Calculations on CsHgSb (P63/mmc) with DFT-PBE (remark: without LO-TO splitting) yield a top optical phonon of 110 cm-1.
With DFT-PBE, we obtain for Sn3ZrS8 (R-3m) (ε_biax = +1.5% in the (0001) plane, all other strains zero) a theoretical band gap of 0.6 eV.